{"formula": "cyclo[C(O)CCH2CH2CHCCH2CH2](ads) + O(ads) → cyclo[C(O)CCHCH2CHCCH2CH2](ads) + OH(ads) on Pt(111)", "xc": "RPBE//rev-vdW-DF2", "remark": "not checked against measurements", "reaction energy (each species adsorbed separately) [eV]": -0.46}
{"formula": "reaction C6H6* → cyclo[CCHCHCHCHCH]* + H* on Ru/Si-terminated CsCl-type RuSi(110) precovered with 14.4 Si per nm²", "case": "lateral cell area: 0.97 nm²", "xc": "rev-vdW-DF2", "remark": "not checked against measurements; the surface itself rearranges", "reaction energy (each species adsorbed separately) [eV]": -0.02}
{"formula": "hydroxylated monoclinic HfO2(001), with 7.6 bridging OH per nm²", "case": "reaction O-H* + O-SiH(NMe2)2* → (O)2SiH(NMe2)* + HNMe2 (later ligand exchange; following O-H* + SiH(NMe2)3 → O-SiH(NMe2)2* + HNMe2; the grafted Si is bonded to one O of the surface), 1.06 nm² cell", "xc": "RPBE//r2SCAN+rVV10", "remark": "not checked against measurements", "reaction energy (to the separated products) [eV]": 0.13, "reaction energy (to the separated products, at the best site found) [eV]": -0.91}
{"formula": "amorphous CaMgSi2O6", "case": "reaction Ca-O + NH3 → Ca-NH2 + H-O of one molecule with one Ca-O bond, at one 2.44 Å bond picked as typical, with the attacked Ca bonded to 5 O, and the leaving O to 1 Si, 1 Mg and 2 Ca at angles of 90°, 95° and 123° to the bond", "xc": "rev-vdW-DF2 on r2SCAN+rVV10 geometries", "remark": "the same calculation in r2SCAN+rVV10 missed its lab check on reaction energies; a learned potential made the glass; other bonds change too; the search is unsure in glasses with a metal", "reaction energy (from the free gas and the empty glass, negative if favourable) [eV]": 1.66}
{"formula": "elementary step *CH3F → *CH3 + *F on tetragonal-phase MoSi2(110) with mixed Mo/Si termination", "xc": "optB88-vdW//rev-vdW-DF2", "remark": "not checked against measurements", "reaction energy (each species adsorbed separately) [eV]": -1.36}
{"formula": "SiH2I2(a) → SiHI2(a) + H(a) on Si-terminated NiSi2(111) predosed to a coverage of 8.7 Cl atoms/nm²", "case": "lateral cell area: 1.15 nm²", "xc": "RPBE//rev-vdW-DF2", "remark": "not checked against measurements; the surface itself rearranges; an adsorbed state may be short-lived", "reaction energy (each species adsorbed separately) [eV]": 1.95}
{"formula": "reaction Hf(CH3O)(MeCp)2(CH3)(NH3)* → Hf(CH3O)(MeCp)2(CH3)* + NH3* on Hf/N-terminated HfN(100)", "xc": "rev-vdW-DF2", "remark": "this method puts whole depositions too far uphill", "reaction energy (each species adsorbed separately) [eV]": -0.26}
{"formula": "reaction Al(EtCp)I2* → Al(EtCp)I* + I* on Al-terminated Ni2Al3(10-11)", "xc": "rev-vdW-DF2", "remark": "this method puts whole depositions too far uphill; an adsorbate's ring lies on the surface, and has nearly left its metal", "reaction energy (each species adsorbed separately) [eV]": -0.22}
{"formula": "reaction Al(CH3CH(CH2)CH3)(Cp)* → Al(Cp)* + CH3CH(CH2)CH3* on Al-terminated D023-ZrAl3(110)", "xc": "RPBE//rev-vdW-DF2", "remark": "this method puts whole depositions too far uphill", "reaction energy (each species adsorbed separately) [eV]": -0.41}
{"formula": "dissociation of adsorbed SiH3OCH(CH3)2 into adsorbed SiH2OCH(CH3)2 and H on the Si/Ti-terminated Ti5Si3(0001) surface", "xc": "optB88-vdW//rev-vdW-DF2", "remark": "not checked against measurements; the program warned about an electronic state", "reaction energy (each species adsorbed separately) [eV]": -0.99}
{"formula": "the reaction Si3H8* → SiH3SiHSiH3* + H* on Si-terminated PtSi(011) (axes b < a < c) precovered with 15.8 Si per nm²", "case": "1.58 nm² cell", "xc": "RPBE//rev-vdW-DF2", "remark": "not checked against measurements; the surface itself rearranges; the layer rearranges into a lower form than its reference; an adsorbed state may be short-lived; the search may have missed a lower arrangement of the layer", "reaction energy (each species adsorbed separately) [eV]": -1.22}
{"formula": "2×1-reconstructed silicon (100) surface with each dimer capped by one OH and one H, every OH at the same end along the row", "case": "reaction O-H* + O-SiH2(NEt2)* → (O)2SiH2* + HNEt2 (later ligand exchange; following O-H* + SiH2(NEt2)2 → O-SiH2(NEt2)* + HNEt2; the grafted Si is bonded to one O of the surface), lateral cell size 1.18 nm²", "xc": "HSE06-D3(BJ)//r2SCAN+rVV10 with a CCSD(T) cluster correction", "remark": "not checked against measurements; may be largely strain", "reaction energy (to the separated products) [eV]": 0.20, "reaction energy (to the adsorbed products, before desorption) [eV]": -0.19, "desorption energy of the gaseous product [eV]": 0.39}
{"formula": "loss of CH3 from adsorbed AlH(CH3)2, giving AlH(CH3)* and CH3*, on Al-terminated Al3Ta(110) already carrying 3.6 N(CH3)2 per nm²", "case": "lateral cell area: 1.4 nm²", "xc": "RPBE//rev-vdW-DF2", "remark": "this method puts whole depositions too far uphill; an adsorbed state may be short-lived", "reaction energy (each species adsorbed separately) [eV]": -0.80}
{"formula": "In2O3 glass", "case": "reaction In-O + NH3 → In-NH2 + H-O of one molecule with one In-O bond, attack at the In of one InO6 unit, on a typical 2.24 Å bond whose leaving O is shared by 4 In at 99°, 100° and 103° to it", "xc": "r2SCAN+rVV10", "remark": "this method missed its lab check on reaction energies; a learned potential made the glass; other bonds change too; the search is unsure in glasses with a metal; the attacked bond doesn't fully break; includes a lasting rearrangement of the glass", "reaction energy (from the free gas and the empty glass, negative if favourable) [eV]": 1.68}
{"formula": "the reaction CH3OH* → CH3O* + H* on Ru(10-15) precovered with 2.2 tmm per nm²", "case": "1.35 nm² cell, tmm: trimethylenemethane", "xc": "rev-vdW-DF2", "remark": "not checked against measurements; the layer rearranges into a lower form than its reference; the layer has a lower arrangement that the search missed; the search may have missed a lower arrangement of the layer", "reaction energy (each species adsorbed separately) [eV]": -0.89}
{"formula": "surface reaction MoCl5* + SiI3* ⟶ MoCl4* + SiClI3* on the Si-terminated Mo5Si3(110) slab", "xc": "optB88-vdW//rev-vdW-DF2", "remark": "this method puts whole depositions too far uphill; a bond is so stretched that an adsorbate may be little more than its pieces", "reaction energy (each species adsorbed separately) [eV]": -0.84}
{"formula": "a-Si:H supercell of composition H12Si108 (hydrogen atomic fraction 10%)", "case": "reaction Si-H + HCl → Si-Cl + H2 of one molecule with one Si-H bond, for a typical Si–H bond of 1.5 Å, d(Si–H) = 1.50 Å and d(Si–Si) = 2.33, 2.35, 2.48 Å at the attacked Si, departing H coordinated to 1 Si", "xc": "r2SCAN+rVV10", "remark": "this method missed its lab check on reaction energies; a learned potential made the glass; some cells of the glass have a lower form", "reaction energy (from the free gas and the empty glass, with the by-product removed to the gas, negative if favourable) [eV]": -0.46}
{"formula": "porous organosilicate glass (SiCOH) with a CH3:Si ratio of 2:3 (Si27C18O45H54 model)", "case": "reaction Si-CH3 + H2S → Si-SH + CH4 of one molecule with one Si-CH3 bond, at one 1.84 Å bond picked as typical, with the attacked Si bonded to O at 1.62, O at 1.62, O at 1.64 and C at 1.84 Å, and the leaving C to H at 1.09, H at 1.09, H at 1.10 and Si at 1.84 Å at angles of 111°, 111° and 111° to the bond", "xc": "rev-vdW-DF2 on r2SCAN+rVV10 geometries", "remark": "the same calculation in r2SCAN+rVV10 missed its lab check on reaction energies; the glass is a bond-switching model", "reaction energy (from the free gas and the empty glass, with the by-product removed to the gas, negative if favourable) [eV]": -0.62}
{"formula": "Al–CH3CH(CH2)CH3 bond cleavage in Al(CH3CH(CH2)CH3)(Cp)* to give Al(Cp)* and CH3CH(CH2)CH3* on the Al/Ru-terminated (110) surface of RuAl", "xc": "RPBE//rev-vdW-DF2", "remark": "this method puts whole depositions too far uphill; an adsorbate's ring lies on the surface, and has nearly left its metal", "reaction energy (each species adsorbed separately) [eV]": 0.49}
{"formula": "Ta(110) whose terrace holds 0.8 Br atoms per nm²", "case": "etch step *TaBr + *Br → TaBr2(g) (the Ta is an adatom, and takes Br from the terrace), A = 1.23 nm² per surface cell", "xc": "RPBE//r2SCAN+rVV10", "remark": "not checked against measurements; its electronic state is in doubt; the open-shell product is less sure", "reaction energy (to the separated products) [eV]": 4.70}
{"formula": "β-Si3N4(0001) with 6.0 × 10¹⁴ OH/cm² and 6.0 × 10¹⁴ NH/cm²", "case": "etch step (*N)2SiF2 + HF(g) + H2O(g) → (*N)SiF3 + *NH + H2O(g) (HF breaking the Si-N back bond, with H2O as the proton's relay; once the site has reacted with 1 HF; the site also has a dative bond to *NH2), 1.50 nm² slab model", "xc": "r2SCAN+rVV10", "remark": "not checked against measurements; other bonds change too; the surface is metastable, as it has a lower form", "reaction energy (from the separated reactants to the separated products, at the best site found) [eV]": -1.81}
{"formula": "SiH2Cl2(a) → SiHCl2(a) + H(a) on Si-terminated CoSi2(111) predosed to a coverage of 9.0 Cl atoms/nm²", "case": "lateral cell area: 1.12 nm²", "xc": "RPBE//rev-vdW-DF2", "remark": "not checked against measurements; the surface itself rearranges; may include a further rebuilding of the surface", "reaction energy (each species adsorbed separately) [eV]": 2.54}
{"formula": "InGaZnO4 glass", "case": "reaction In-O + HCl → In-Cl + H-O of one molecule with one In-O bond, one scissile bond of 2.12 Å picked for a low-energy TS, attacked In centre bearing 6 O, departing O bearing 1 Zn and 2 In at 116° and 138° to the scissile bond", "xc": "rev-vdW-DF2 on r2SCAN+rVV10 geometries", "remark": "the same calculation in r2SCAN+rVV10 missed its lab check on reaction energies; a learned potential made the glass; other bonds change too; the search is unsure in glasses with a metal; the molecule falls apart with no barrier", "reaction energy (from the free gas and the empty glass, negative if favourable) [eV]": 0.02}
{"formula": "AlCl4* dissociating to AlCl3* + Cl* on Al/Cu-terminated θ-CuAl2(101)", "xc": "rev-vdW-DF2", "remark": "this method puts whole depositions too far uphill", "reaction energy (each species adsorbed separately) [eV]": -0.55}